Ca2Mg2In in I4/mmm, no. 139 by r2SCAN → width of the spectral range with hyperbolic behavior 0.00 eV, chroma in the L*a*b* color space 4, CIELAB lightness 90, red–green coordinate a* -1, b* component in CIE L*a*b* color space 4, lowest principal plasma energy 4.13 eV
CaIr2In7 in I4/mmm by r2SCAN → width of the spectral range with hyperbolic behavior 0.00 eV, chroma in the L*a*b* color space 9, CIELAB lightness 83, red–green coordinate a* -2, b* component in CIE L*a*b* color space 9, lowest principal plasma energy 5.34 eV
Mo2ReSiC in Cmcm, no. 63 by r2SCAN → width of the spectral range with hyperbolic behavior 0.00 eV, chroma in the L*a*b* color space 4, CIELAB lightness 80, red–green coordinate a* 0.00, b* component in CIE L*a*b* color space 4, lowest principal plasma energy 2.76 eV
Th6C in C2/m, no. 12 by r2SCAN → width of the spectral range with hyperbolic behavior 0.00 eV, chroma in the L*a*b* color space 1, CIELAB lightness 89, red–green coordinate a* -1, b* component in CIE L*a*b* color space 0.00, lowest principal plasma energy 3.96 eV
SrRhGe3 in I4mm by r2SCAN → width of the spectral range with hyperbolic behavior 0.00 eV, chroma in the L*a*b* color space 13, CIELAB lightness 75, red–green coordinate a* 12, b* component in CIE L*a*b* color space 4, lowest principal plasma energy 4.00 eV
MgPdSn in P4/nmm by r2SCAN → width of the spectral range with hyperbolic behavior 0.00 eV, chroma in the L*a*b* color space 29, CIELAB lightness 79, red–green coordinate a* 3, b* component in CIE L*a*b* color space 29, lowest principal plasma energy 5.87 eV
MgPdIn in F-43m by r2SCAN → width of the spectral range with hyperbolic behavior 0.00 eV, chroma in the L*a*b* color space 14, CIELAB lightness 95, red–green coordinate a* -4, b* component in CIE L*a*b* color space 13, lowest principal plasma energy 7.68 eV
YPt2Cd in Fm-3m, no. 225 by r2SCAN → width of the spectral range with hyperbolic behavior 0.00 eV, chroma in the L*a*b* color space 24, CIELAB lightness 82, red–green coordinate a* 5, b* component in CIE L*a*b* color space 23, lowest principal plasma energy 6.66 eV
SrPd2Ga in R-3m, no. 166 by r2SCAN → width of the spectral range with hyperbolic behavior 0.11 eV, chroma in the L*a*b* color space 1, CIELAB lightness 76, red–green coordinate a* 1, b* component in CIE L*a*b* color space 1, lowest principal plasma energy 2.89 eV
HfRhGa in P-62m by r2SCAN → width of the spectral range with hyperbolic behavior 0.00 eV, chroma in the L*a*b* color space 4, CIELAB lightness 76, red–green coordinate a* -2, b* component in CIE L*a*b* color space -4, lowest principal plasma energy 2.56 eV
TaRhP in Pnma by r2SCAN → width of the spectral range with hyperbolic behavior 0.00 eV, chroma in the L*a*b* color space 3, CIELAB lightness 77, red–green coordinate a* 1, b* component in CIE L*a*b* color space 2, lowest principal plasma energy 3.07 eV
Pt6Si in P4/mmm by r2SCAN → width of the spectral range with hyperbolic behavior 0.00 eV, chroma in the L*a*b* color space 7, CIELAB lightness 83, red–green coordinate a* -1, b* component in CIE L*a*b* color space 7, lowest principal plasma energy 4.57 eV
K2IrSe6 in R-3 by r2SCAN+rVV10 → width of the spectral range with hyperbolic behavior 0.00 eV, chroma in the L*a*b* color space 2, CIELAB lightness 60, red–green coordinate a* -1, b* component in CIE L*a*b* color space 1, lowest principal plasma energy 1.42 eV
Ca2Pt2Ga in C2/c, no. 15 by r2SCAN → width of the spectral range with hyperbolic behavior 0.00 eV, chroma in the L*a*b* color space 3, CIELAB lightness 77, red–green coordinate a* -1, b* component in CIE L*a*b* color space 3, lowest principal plasma energy 1.93 eV
iridium ditelluride in C2/m, no. 12 by r2SCAN → width of the spectral range with hyperbolic behavior 0.07 eV, chroma in the L*a*b* color space 3, CIELAB lightness 75, red–green coordinate a* -1, b* component in CIE L*a*b* color space -2, lowest principal plasma energy 1.27 eV
CaAu4Zn2 in I4/mmm by r2SCAN+rVV10 → width of the spectral range with hyperbolic behavior 0.00 eV, chroma in the L*a*b* color space 4, CIELAB lightness 87, red–green coordinate a* 0.00, b* component in CIE L*a*b* color space 4, lowest principal plasma energy 5.85 eV
Mg2PtGa in Fm-3m, no. 225 by r2SCAN → width of the spectral range with hyperbolic behavior 0.00 eV, chroma in the L*a*b* color space 4, CIELAB lightness 94, red–green coordinate a* -1, b* component in CIE L*a*b* color space 4, lowest principal plasma energy 8.40 eV
PdTe5 in P2/m by r2SCAN → width of the spectral range with hyperbolic behavior 0.10 eV, chroma in the L*a*b* color space 2, CIELAB lightness 87, red–green coordinate a* 2, b* component in CIE L*a*b* color space 1, lowest principal plasma energy 2.01 eV
Rh2IrPt4Cu2 in I4mm, no. 107 by r2SCAN+rVV10 → width of the spectral range with hyperbolic behavior 0.00 eV, chroma in the L*a*b* color space 4, CIELAB lightness 89, red–green coordinate a* 0.00, b* component in CIE L*a*b* color space 4, lowest principal plasma energy 4.63 eV
LuIrSi in Pnma, no. 62 by r2SCAN → width of the spectral range with hyperbolic behavior 0.00 eV, chroma in the L*a*b* color space 2, CIELAB lightness 71, red–green coordinate a* 0.00, b* component in CIE L*a*b* color space -2, lowest principal plasma energy 1.95 eV
Ni3Zn5 in Cmmm, no. 65 by r2SCAN → width of the spectral range with hyperbolic behavior 0.00 eV, chroma in the L*a*b* color space 9, CIELAB lightness 73, red–green coordinate a* 9, b* component in CIE L*a*b* color space 1, lowest principal plasma energy 5.22 eV
TiTa4C5 in I4/mmm, no. 139 by r2SCAN → width of the spectral range with hyperbolic behavior 0.00 eV, chroma in the L*a*b* color space 17, CIELAB lightness 71, red–green coordinate a* 7, b* component in CIE L*a*b* color space 15, lowest principal plasma energy 7.14 eV
Zr2S in P-3m1, no. 164 by r2SCAN+rVV10 → width of the spectral range with hyperbolic behavior 0.00 eV, chroma in the L*a*b* color space 4, CIELAB lightness 76, red–green coordinate a* -4, b* component in CIE L*a*b* color space 1, lowest principal plasma energy 2.61 eV
AgTe2 in P-3m1, no. 164 by r2SCAN+rVV10 → width of the spectral range with hyperbolic behavior 0.00 eV, chroma in the L*a*b* color space 1, CIELAB lightness 94, red–green coordinate a* -1, b* component in CIE L*a*b* color space 0.00, lowest principal plasma energy 6.53 eV